Calculated properties

Q: What does TM give for Zr2Ta2Rh (#139)?
A: The density of states within about 0.2 eV of the Fermi level is 1.011 states/eV per atom.